DFT results

| compound | space group | system | lab value | functional | calculated bandgap [eV] |
|---|---|---|---|---|---|
| MgZnO$_{2}$ | R$\bar{3}$m | - | Mg0.5Zn0.5O (alloy): band gap = 4.5 eV (film) | LDA+U | 4.0 |
| half-Heusler TiPtGe | - | at 6 GPa | - | GW (G0W0@PBEsol) | 1.3 |